Simulation summary

With DFT-r2SCAN, we obtain for Fe2Ni5Ir in Pbam a main component Vzz of the EFG tensor at Ir of 4.22 ×10²¹ V/m², an Ir quadrupolar asymmetry parameter ηQ of 0.87, an Ir quadrupolar coupling constant CQ (absolute value) of 83.3 MHz and a highest Ir NQR frequency of 46.6 MHz.
Calculations on FeIrZn in Cmcm with r2SCAN + SOC yield a Fe orbital magnetic moment (spin quantization axis along [3 −1 0]) of 0.094 μB, an Ir orbital magnetic moment (spin quantization axis along [3 −1 0]) of -0.010 μB and an Ir orbital magnetic moment (spin quantization axis along c) of 0.003 μB.
Calculations on Hf7P4 in C2/m with DFT-r2SCAN yield a universal elastic anisotropy index of 0.82.
With r2SCAN + SOC, we obtain for MnFe2InC in C2/m a Mn orbital magnetic moment (spin quantization axis along [401]) of 0.013 μB, a Fe orbital magnetic moment (spin quantization axis along [401]) of 0.058 μB, an In orbital magnetic moment (spin quantization axis along [401]) of -0.003 μB, an orbital magnetic moment of manganese with spins along the b axis of 0.012 μB and an orbital magnetic moment of indium with spins along the b axis of 0.003 μB.
Calculations on Ba on Ag's site in BaAgP3O9 in P212121 (in the growth that favours it most) with r2SCAN with HSE06 band edges yield a defect formation energy with EF halfway between the VBM and CBM of 2.00 eV.
With HSE06 + SOC, we obtain for holes in HfSiSe in P4/nmm a thermopower at 300 K for a doping level of 1e+20 cm⁻³ of -3 uV/K.
Calculations on CaAuZn5 in Pnma with DFT-r2SCAN yield an Au quadrupolar coupling constant CQ (absolute value) of 136 MHz and a highest Au NQR frequency of 68.8 MHz.
With DFT-r2SCAN, we obtain for LiOsF6 in R-3 an Os quadrupolar coupling constant CQ (absolute value) of 19.5 MHz and a highest Os NQR frequency of 9.78 MHz.
With r2SCAN shifted to the HSE06 gap, we obtain for Li2CeScSe4 in P2/m a refractive index n at 589 nm for polarisation normal to (100) of 2.36, a refractive index along the c axis at 589 nm of 2.53 and a refractive index n along [010] at λ = 589 nm of 2.53.
Calculations on MgNi2O4 in C2/m with r2SCAN+U yield a saturation magnetisation μ_0M_s of 0.33 T.
Calculations on CaPt4Bi in F-43m with DFT-r2SCAN yield a main component Vzz of the EFG tensor at Pt of -23.6 ×10²¹ V/m² and a Pt quadrupolar asymmetry parameter ηQ of 0.00.
With DFT-r2SCAN, we obtain for ordered AgBSe0.5S1.5 in C2 a m* (hole polaron) of 1.2 m_e.
With DFT-r2SCAN, we obtain for HfZr2Ir3 in Immm a Hf quadrupolar asymmetry parameter ηQ of 0.28.
Calculations on the 193Ir Mössbauer spectrum of ZrIrPdGa in I-4m2 with DFT-r2SCAN yield a quadrupole splitting ΔEQ of Ir of -1.96 mm/s, a main component Vzz of the EFG tensor at Ir of -12.7 ×10²¹ V/m² and an Ir quadrupolar asymmetry parameter ηQ of 0.00.
With DFT-r2SCAN, we obtain for MoPd2Au in R3m an Au quadrupolar coupling constant CQ (absolute value) of 145 MHz and a highest Au NQR frequency of 72.3 MHz.
With r2SCAN + SOC, we obtain for NaTl2V3F12 in R-3m a magnetocrystalline anisotropy constant of 0.10 MJ/m³, a magnetocrystalline anisotropy (MCA) of 0.058 meV per magnetic atom, an anisotropy field of 1.0 T, a magnetic hardness parameter κ of 1.42 and an upper bound on (BH)_max of 12 kJ/m³.
With r2SCAN + SOC, we obtain for Bi3AsTe6 in R3m (remark: The undoped crystal's own electrons and holes change the coefficient by 10 μV/K or more up to 10¹⁹ per cm³ at 300 K, up to 10²⁰ at 600 K and up to 10²⁰ at 900 K, and the second set's often at heavier doping and lower temperature too. Those values, of which some even have their sign reversed, hang on the gap, and on giving electrons and holes the same relaxation time. r2SCAN usually makes a gap too narrow. HSE06 gives these bands a gap of 0.07 eV) a σaa/τ at zero doping and T = 300 K of 1.0 ×10¹⁸ per Ω m s, a relaxation-time-normalized electrical conductivity of the undoped crystal parallel to the c axis at 300 K of 0.26 ×10¹⁸ per Ω m s and a relaxation-time-normalized electrical conductivity of the undoped crystal parallel to the c axis at 900 K of 2.1 ×10¹⁸ per Ω m s.
Calculations on Tl2Hg2NiCl8 in C2/m with r2SCAN+U+rVV10 yield a hole effective mass along the b axis of 4.1 m_e, a hole effective mass at 12° from [10−1] of 4.9 m_e and a hole effective mass along [101] of 7.0 m_e.
With r2SCAN+rVV10, we obtain for hexagonal molybdenum disulfide (0001) grown on trigonal gallium phosphate (0001) a minimum interfacial distance of 2.68 Å and a potential step due to the interface dipole of -0.68 eV.
Calculations on Rb2Hg2Te2Se in C2/m with r2SCAN+rVV10 yield a Hg quadrupolar coupling constant CQ (absolute value) of 179 MHz and a highest Hg NQR frequency of 89.4 MHz.
With DFT-r2SCAN, we obtain for La2NiPt6B in R-3m a main component Vzz of the EFG tensor at Pt of -25.0 ×10²¹ V/m² and a Pt quadrupolar asymmetry parameter ηQ of 0.22.
With r2SCAN+U, we obtain for Fr2SrV4O12 in P4/mmm (temperature: 300 K) a 50% thermal conductivity accumulation frequency at 100 nm grain size of 103 cm^-1 and a 90% thermal conductivity accumulation frequency at 100 nm grain size of 833 cm^-1.
Calculations on Ba3Bi2MgO9 in P-3m1 with HSE06 + SOC yield a σaa/τ at zero doping and T = 600 K of 0.010 ×10¹⁸ per Ω m s, a σaa/τ at zero doping and T = 900 K of 0.20 ×10¹⁸ per Ω m s, a relaxation-time-normalized electrical conductivity of the undoped crystal parallel to the c axis at 600 K of 0.0094 ×10¹⁸ per Ω m s and a relaxation-time-normalized electrical conductivity of the undoped crystal parallel to the c axis at 900 K of 0.18 ×10¹⁸ per Ω m s.
Calculations on Ba3Ti20O40 in C2/m with r2SCAN+U shifted to the HSE06 gap yield a real part of the complex refractive index at 589 nm of 1.63.